Relaxed structures from a DFT study of an ordered monolayer of the phosphonic acid C6H2F5O3P (R-PO(OH)2 → RPO3H* + H*, R = pentafluorophenyl, H* on a surface anion) on bare monoclinic ZrO2(-111)

They can include metastable forms, forms that only their symmetry keeps from distorting, and reference structures, such as a clean host or a free molecule. Many lattices were held, and may come from another functional. Learned potentials proposed many of the starting structures, and made any amorphous part.

A slab (18 C, 15 F, 6 H, 57 O, 3 P and 24 Zr atoms), relaxed in rev-vdW-DF2 with the first 24 atoms held:
123
Lattice="-11.9703 0 0 -0.6695 -7.4099 0 0 0 36" pbc="T T F"
O -4.637 -4.178 1
O -10.288 -0.473 1
O -1.958 -6.968 1.446
O -7.608 -3.263 1.446
O -8.204 -6.878 1.537
O -1.884 -3.173 1.537
O -4.408 -6.751 1.926
Zr -3.112 -5.063 1.899
O -10.058 -3.046 1.926
Zr -8.762 -1.358 1.899
O -10.84 -5.383 2.142
O -4.52 -1.678 2.142
Zr -8.808 -4.81 2.155
Zr -2.488 -1.106 2.155
Zr -6.333 -7.282 2.431
Zr -12.051 -7.057 2.428
Zr -11.983 -3.577 2.431
Zr -5.731 -3.352 2.428
O -6.763 -5.267 2.948
O -0.444 -1.562 2.948
O -1.232 -5.153 3.149
O -6.882 -1.448 3.149
O -4.047 -4.312 3.498
O -9.697 -0.607 3.498
O -2.558 -0.737 4.142
O -8.882 -4.492 4.152
O -5.953 -7.206 4.532
O -11.591 -3.511 4.524
O -6.073 -3.405 4.74
O -12.391 -7.101 4.76
Zr -7.102 -5.339 5.075
Zr -0.783 -1.638 5.081
O -2.081 -3.243 5.199
O -8.374 -6.957 5.338
Zr -0.94 -5.105 5.314
Zr -6.601 -1.408 5.316
Zr -4.025 -3.837 5.499
O -8.564 -1.991 5.514
Zr -9.69 -0.167 5.524
O -2.891 -5.682 5.606
Zr -4.166 -7.285 5.786
Zr -9.826 -3.555 5.79
O -10.811 -5.548 6.105
O -4.569 -1.827 6.085
O -5.312 -5.431 6.319
O -11.001 -1.739 6.301
O -8.045 -4.398 6.659
O -1.813 -0.805 6.671
O -0.879 -4.584 7.335
O -6.682 -1.182 7.448
O -3.715 -3.684 7.716
O -9.355 -0.198 7.736
O -10.108 -3.588 7.925
O -3.903 -0.043 7.922
Zr -11.189 -5.641 8.205
Zr -4.932 -1.959 8.243
O -12.462 -7.223 8.364
Zr -4.936 -5.414 8.464
Zr -10.706 -1.665 8.541
O -6.954 -6.014 8.587
Zr -8.079 -4.191 8.714
O -6.051 -3.635 8.747
O -0.676 -2.245 8.74
Zr -1.785 -0.365 8.73
O -2.877 -5.796 8.868
Zr -1.945 -3.884 8.993
Zr -7.594 -0.065 9.028
O -9.406 -5.681 9.219
O -8.582 -2.125 9.495
O -3.14 -1.924 9.574
O -12.224 -4.768 9.847
O -5.878 -1.071 9.908
H -8.673 -2.173 10.473
O -4.966 -5.807 10.621
H -3.192 -1.964 10.553
O -10.688 -1.097 10.566
H -12.222 -5.325 10.702
H -5.559 -0.731 10.765
O -3.057 -4.112 10.913
O -1.156 -0.438 10.873
O -7.736 -4.447 10.968
O -8.338 -6.974 11.172
P -4.302 -4.757 11.512
H -6.282 -3.858 11.5
P -11.721 -0.376 11.485
O -11.977 -6.359 11.821
P -8.413 -5.575 11.785
O -5.353 -3.623 11.837
H -10.666 -5.739 12.069
O -9.849 -5.094 12.15
F -0.968 -3.076 12.212
F -3.461 -0.362 12.537
C -11.539 -1.334 13.03
C -3.822 -5.46 13.106
C -12.083 -2.615 13.153
F -6.452 -0.599 13.347
C -3.694 -6.822 13.399
C -7.549 -5.641 13.384
F -7.903 -3.294 13.634
F -3.534 -3.232 13.874
F -10.65 -7.18 14.004
C -7.053 -6.812 13.971
C -10.632 -0.957 14.033
C -3.445 -4.558 14.107
C -7.422 -4.461 14.13
C -11.765 -3.475 14.197
F -12.299 -4.711 14.261
C -3.154 -7.254 14.611
F -2.335 -1.154 14.88
C -10.299 -1.796 15.095
C -6.452 -6.804 15.23
C -10.863 -3.065 15.174
C -2.946 -4.964 15.339
C -6.816 -4.422 15.38
C -2.781 -6.324 15.581
F -5.297 -0.534 15.762
C -6.328 -5.607 15.932
F -9.403 -1.4 16.021
F -6.694 -3.264 16.054
F -10.521 -3.899 16.172
F -2.574 -4.059 16.263
F -2.265 -6.746 16.745
F -5.726 -5.593 17.135

A slab (18 C, 15 F, 6 H, 57 O, 3 P and 24 Zr atoms), relaxed in rev-vdW-DF2 with the first 24 atoms held:
123
Lattice="6.9894 11.1149 0 -5.6504 3.705 0 0 0 36" pbc="T T F"
O -3.968 3.232 1
O 2.352 6.937 1
O -0.619 7.852 1.446
O 5.701 11.557 1.446
O -1.214 4.237 1.537
O -0.545 11.647 1.537
Zr -2.443 2.347 1.899
O 2.582 4.364 1.926
Zr -1.773 9.757 1.899
O 3.251 11.774 1.926
O -3.85 5.732 2.142
O 2.47 9.437 2.142
Zr -1.819 6.304 2.155
Zr 4.501 10.009 2.155
Zr 0.657 3.833 2.431
Zr -5.062 4.058 2.428
Zr 1.258 7.763 2.428
Zr 1.326 11.243 2.431
O 0.226 5.848 2.948
O 0.895 13.258 2.948
O -0.562 2.257 3.149
O 0.108 9.667 3.149
O -3.377 3.098 3.498
O 2.943 6.803 3.498
O 4.435 10.377 4.133
O -1.888 6.656 4.157
O 1.049 3.915 4.549
O 1.717 11.32 4.509
O 0.915 7.711 4.747
O -5.403 4.01 4.764
Zr -0.118 5.779 5.087
Zr 0.565 13.183 5.062
O 4.927 7.868 5.229
Zr -0.263 2.308 5.348
O -1.404 4.163 5.263
Zr 0.399 9.711 5.285
Zr -3.363 3.548 5.524
Zr 2.964 7.272 5.5
O -2.222 1.716 5.601
O -1.556 9.139 5.57
Zr -2.831 7.558 5.818
Zr 3.478 11.254 5.767
O 2.473 9.296 6.048
O -3.844 5.557 6.11
O 1.665 5.71 6.348
O 2.313 13.068 6.316
O 5.181 10.323 6.632
O -1.101 6.652 6.691
O 0.483 10.131 7.344
O -0.273 2.747 7.404
O 3.29 7.467 7.692
O -3.052 3.541 7.765
O -3.264 7.423 7.929
O 3.192 11.158 7.948
Zr 2.113 9.167 8.198
Zr -4.151 5.467 8.258
O -5.494 3.868 8.429
Zr 2.021 5.757 8.535
Zr 2.604 13.144 8.529
O 0.63 12.554 8.613
Zr -1.153 7.014 8.749
O 0.915 7.585 8.686
O -1.544 9.057 8.682
Zr 5.228 10.668 8.662
O 0.074 5.193 8.858
Zr -1.231 3.647 9.035
Zr -0.594 10.893 8.951
O -2.383 5.429 9.343
O -2.32 1.6 9.411
O 3.847 9.038 9.571
O 0.461 2.573 9.884
O 1.269 10.165 9.869
H -2.319 1.598 10.397
H 3.866 9.252 10.528
O 2.389 13.464 10.608
O 2.301 5.594 10.703
H 1.089 9.753 10.736
H 0.414 2.138 10.768
O 5.608 10.535 10.786
O -1.327 7.738 10.89
O -1.074 10.36 10.959
O -1.662 3.49 11.184
P -1.941 9.114 11.293
P 1.311 14.131 11.497
H -0.978 6.485 11.764
O 0.4 0.673 12.028
O -0.651 5.625 12.207
P -1.676 4.462 12.358
H -3.996 4.678 12.386
O -3.034 5.08 12.684
F 0.508 8.6 12.824
F 1.088 3.569 12.927
C 1.084 13.028 12.924
F 4.351 9.636 13.019
F 3.429 12.56 13.005
C -1.825 9.08 13.107
F 1.607 6.082 13.613
C -0.569 8.756 13.642
C 5.498 9.152 13.56
C 2.193 12.448 13.551
C -1.096 3.588 13.835
C 0.266 3.297 13.96
C 2.812 5.65 14.026
C 2.104 11.783 14.771
C -0.272 12.199 14.781
C -1.92 3.241 14.911
F -3.257 3.454 14.884
C -0.347 8.614 15.006
C 0.809 2.753 15.12
F -3.512 6.28 15.26
C 3 5.493 15.399
F 4.173 8.367 15.374
F 3.206 11.285 15.363
C 0.864 11.675 15.399
F 0.882 8.324 15.477
C -1.406 8.816 15.892
C -1.411 2.647 16.065
C -0.042 2.414 16.173
F 1.981 5.711 16.255
F 0.759 11.066 16.592
F -2.233 2.311 17.078
F -1.216 8.68 17.213
F 0.462 1.867 17.291

A slab (18 C, 15 F, 6 H, 57 O, 3 P and 24 Zr atoms), relaxed in rev-vdW-DF2 with the first 24 atoms held:
123
Lattice="-11.9703 0 0 -0.6695 -7.4099 0 0 0 36" pbc="T T F"
O -4.637 -4.178 1
O -10.288 -0.473 1
O -1.958 -6.968 1.446
O -7.608 -3.263 1.446
O -8.204 -6.878 1.537
O -1.884 -3.173 1.537
O -4.408 -6.751 1.926
Zr -3.112 -5.063 1.899
O -10.058 -3.046 1.926
Zr -8.762 -1.358 1.899
O -10.84 -5.383 2.142
O -4.52 -1.678 2.142
Zr -8.808 -4.81 2.155
Zr -2.488 -1.106 2.155
Zr -6.333 -7.282 2.431
Zr -12.051 -7.057 2.428
Zr -11.983 -3.577 2.431
Zr -5.731 -3.352 2.428
O -6.763 -5.267 2.948
O -0.444 -1.562 2.948
O -1.232 -5.153 3.149
O -6.882 -1.448 3.149
O -4.047 -4.312 3.498
O -9.697 -0.607 3.498
O -2.553 -0.728 4.14
O -8.864 -4.456 4.155
O -5.945 -7.189 4.534
O -11.587 -3.506 4.522
O -6.073 -3.396 4.745
O -12.401 -7.102 4.756
Zr -7.106 -5.326 5.085
Zr -0.773 -1.638 5.08
O -2.085 -3.24 5.168
O -8.386 -6.948 5.263
Zr -0.941 -5.099 5.316
Zr -6.602 -1.386 5.32
Zr -4.023 -3.815 5.489
Zr -9.692 -0.151 5.514
O -2.898 -5.672 5.636
O -8.541 -1.988 5.581
Zr -4.162 -7.288 5.778
Zr -9.822 -3.562 5.795
O -10.82 -5.537 6.069
O -4.574 -1.816 6.085
O -5.321 -5.418 6.336
O -10.987 -1.742 6.291
O -8.052 -4.465 6.717
O -1.823 -0.839 6.668
O -0.87 -4.539 7.323
O -6.608 -0.982 7.44
O -3.673 -3.638 7.71
O -9.366 -0.131 7.684
O -4.531 -7.401 7.92
O -10.174 -3.628 7.906
Zr -11.16 -5.625 8.192
O -12.457 -7.207 8.269
Zr -4.922 -1.913 8.253
Zr -4.816 -5.356 8.406
Zr -10.647 -1.653 8.511
O -6.054 -3.612 8.639
Zr -1.735 -0.335 8.718
Zr -8.132 -4.076 8.772
O -0.628 -2.213 8.795
O -6.851 -6.038 8.909
O -2.831 -5.752 8.883
Zr -1.888 -3.831 8.991
Zr -7.728 -0.223 9.08
O -9.368 -5.691 9.194
O -8.601 -2.106 9.244
O -3.118 -1.877 9.555
O -12.203 -4.769 9.841
H -6.602 -6.065 9.871
O -5.906 -1.126 9.932
H -3.164 -1.89 10.535
O -10.591 -0.879 10.48
O -4.93 -5.721 10.604
H -12.203 -5.288 10.72
O -3.039 -4.029 10.917
H -5.855 -1.395 10.87
O -1.09 -0.38 10.851
O -7.7 -4.46 10.989
O -8.356 -6.964 11.189
P -4.286 -4.665 11.505
H -6.299 -3.834 11.522
P -11.651 -0.287 11.452
P -8.418 -5.569 11.808
O -5.36 -3.535 11.794
O -11.986 -6.27 11.881
H -10.679 -5.675 12.096
O -9.837 -5.048 12.158
F -0.973 -2.985 12.212
F -3.422 -0.268 12.496
C -11.423 -1.307 12.952
C -3.832 -5.37 13.101
C -12.027 -2.556 13.111
F -6.483 -0.637 13.325
C -3.672 -6.735 13.371
C -7.537 -5.669 13.397
F -7.827 -3.319 13.676
F -10.433 -7.22 13.859
F -3.596 -3.148 13.905
C -10.467 -0.966 13.922
C -7.051 -6.858 13.957
C -3.471 -4.475 14.115
C -7.369 -4.501 14.154
C -11.717 -3.417 14.159
F -12.309 -4.624 14.26
C -3.111 -7.175 14.57
F -2.254 -1.076 14.808
C -10.142 -1.803 14.986
C -10.767 -3.04 15.102
C -6.425 -6.877 15.204
C -2.952 -4.892 15.335
C -6.741 -4.491 15.395
C -2.752 -6.253 15.552
F -5.277 -0.622 15.709
C -6.269 -5.693 15.922
F -9.197 -1.438 15.876
F -10.434 -3.878 16.101
F -6.577 -3.345 16.079
F -2.595 -3.995 16.273
F -2.216 -6.681 16.705
F -5.646 -5.708 17.114

A slab (6 C, 5 F, 2 H, 27 O, 1 P and 12 Zr atoms), relaxed in rev-vdW-DF2 with the first 12 atoms held:
53
Lattice="6.3199 3.705 0 -5.6504 3.705 0 0 0 36" pbc="T T F"
O -3.968 3.232 1
O 5.032 4.147 1.446
O -1.214 4.237 1.537
Zr -2.443 2.347 1.899
O 2.582 4.364 1.926
O 1.8 2.027 2.142
Zr 3.832 2.599 2.155
Zr 0.589 0.353 2.428
Zr 0.657 3.833 2.431
O 0.226 5.848 2.948
O -0.562 2.257 3.149
O -3.377 3.098 3.498
O 3.753 2.941 4.14
O 1.039 3.891 4.528
O 0.258 0.315 4.751
Zr -0.114 5.778 5.077
Zr -0.266 2.301 5.33
O -1.39 4.164 5.296
O -2.227 1.723 5.536
Zr -3.359 3.54 5.51
Zr 2.815 3.861 5.774
O 1.821 1.86 6.121
O 1.654 5.678 6.293
O 4.547 3.005 6.63
O -0.289 2.64 7.418
O -3.021 3.491 7.748
O 2.514 3.81 7.934
Zr 1.483 1.692 8.224
O 0.203 0.129 8.527
O -0.017 5.157 8.47
Zr 1.947 5.742 8.559
Zr 4.488 3.257 8.693
Zr -1.202 3.635 9.015
O -2.407 5.403 9.276
O -2.327 1.684 9.548
O 0.491 2.543 9.852
H 4.003 5.173 10.507
O 1.517 5.537 10.645
H 0.777 2.814 10.743
O 5.021 3.176 10.805
O -0.728 4.343 11.098
P 0.098 5.623 11.296
F 1.623 3.693 12.95
C 0.425 5.758 13.074
F 4.91 4.124 13.405
C 1.183 4.749 13.682
C 0 6.808 13.892
C 1.52 4.775 15.03
C 0.321 6.858 15.249
F 2.255 3.786 15.577
C 1.084 5.841 15.819
F 5.552 4.181 16.012
F 1.399 5.885 17.124

A slab (6 C, 5 F, 2 H, 27 O, 1 P and 12 Zr atoms), relaxed in rev-vdW-DF2 with the first 12 atoms held:
53
Lattice="6.3199 3.705 0 -5.6504 3.705 0 0 0 36" pbc="T T F"
O -3.968 3.232 1
O 5.032 4.147 1.446
O -1.214 4.237 1.537
Zr -2.443 2.347 1.899
O 2.582 4.364 1.926
O 1.8 2.027 2.142
Zr 3.832 2.599 2.155
Zr 0.589 0.353 2.428
Zr 0.657 3.833 2.431
O 0.226 5.848 2.948
O -0.562 2.257 3.149
O -3.377 3.098 3.498
O 3.754 2.943 4.139
O 1.04 3.891 4.528
O 0.258 0.316 4.752
Zr -0.113 5.779 5.077
Zr -0.265 2.302 5.331
O -1.39 4.165 5.292
O -2.227 1.724 5.538
Zr -3.357 3.542 5.509
Zr 2.817 3.861 5.773
O 1.82 1.861 6.12
O 1.656 5.679 6.293
O 4.546 3.003 6.63
O -0.289 2.645 7.418
O -3.019 3.497 7.746
O 2.512 3.809 7.934
Zr 1.485 1.695 8.223
O 0.204 0.131 8.517
O -0.017 5.158 8.472
Zr 1.947 5.746 8.551
Zr 4.488 3.259 8.695
Zr -1.201 3.638 9.019
O -2.407 5.403 9.283
O -2.332 1.689 9.545
O 0.485 2.539 9.851
H 3.974 5.187 10.507
O 1.525 5.545 10.64
H 0.766 2.822 10.739
O 5.028 3.181 10.791
O -0.705 4.349 11.115
P 0.116 5.634 11.298
F 2.772 5.604 13.036
C 0.379 5.871 13.075
F 3.674 2.44 13.34
C 1.626 5.855 13.712
C -0.737 6.125 13.884
C 1.758 6.094 15.079
C -0.633 6.368 15.249
F -3.346 2.371 15.66
C 0.626 6.355 15.85
F 3.919 2.907 15.992
F 0.748 6.59 17.166

A slab (6 C, 5 F, 2 H, 27 O, 1 P and 12 Zr atoms), relaxed in rev-vdW-DF2 with the first 12 atoms held:
53
Lattice="6.3199 3.705 0 -5.6504 3.705 0 0 0 36" pbc="T T F"
O -3.968 3.232 1
O 5.032 4.147 1.446
O -1.214 4.237 1.537
Zr -2.443 2.347 1.899
O 2.582 4.364 1.926
O 1.8 2.027 2.142
Zr 3.832 2.599 2.155
Zr 0.589 0.353 2.428
Zr 0.657 3.833 2.431
O 0.226 5.848 2.948
O -0.562 2.257 3.149
O -3.377 3.098 3.498
O 3.761 2.948 4.151
O 1.046 3.916 4.528
O 0.238 0.289 4.757
Zr -0.119 5.773 5.081
Zr -0.273 2.299 5.302
O -1.401 4.16 5.254
Zr -3.359 3.552 5.508
O -2.232 1.716 5.561
Zr 2.822 3.825 5.81
O 1.786 1.863 6.049
O 1.66 5.664 6.335
O 4.533 2.935 6.687
O -0.226 2.705 7.369
O -3.073 3.74 7.723
O 2.401 3.625 7.965
Zr 1.421 1.742 8.213
Zr 1.953 5.705 8.492
O 0.191 0.119 8.693
O -2.246 1.613 8.658
Zr 4.508 3.301 8.76
O -0.05 5.127 8.758
Zr -1.291 3.46 9.015
O -2.484 5.32 9.64
O 0.496 2.618 9.918
H 3.056 1.865 10.581
O 2.156 5.476 10.571
H 0.274 2.144 10.742
O 4.163 3.908 10.882
O -1.886 2.805 11.004
P 3.535 5.27 11.246
F -4.19 3.719 12.726
C 3.169 5.288 13.022
C -3.857 2.681 13.534
F 4.168 3.166 13.537
C 3.486 4.268 13.924
C 2.07 6.468 14.865
F -4.936 3.833 15.316
C 3.109 4.328 15.266
C 2.397 5.429 15.737
F 3.426 3.324 16.108
F 2.028 5.493 17.027
